{"formula": "rhombohedral YAgOSe", "sg": "R3m", "xc": "GGA-PBE", "average DOS within approximately ±0.2 eV of the Fermi level [states/eV per atom]": 0.015}
{"formula": "Ta2Si", "sg": "I4/mcm", "xc": "r²SCAN", "average DOS within approximately ±0.2 eV of the Fermi level [states/eV per atom]": 0.503}
{"formula": "NbSSe", "case": "sheet, uniaxial strain ε_yy = +0.75%, y in-plane and ⊥ shortest lattice vector", "xc": "r²SCAN", "average DOS within approximately ±0.2 eV of the Fermi level [states/eV per atom]": 0.927, "energy difference ΔE with respect to the unstrained lattice [meV per atom]": 0.552, "uniaxial membrane stress (negative in compression) [N/m]": 0.657}
{"formula": "monoclinic FeSbTe4", "sg": "P2/m", "xc": "rev-vdW-DF2", "average DOS within approximately ±0.2 eV of the Fermi level [states/eV per atom]": 0.578}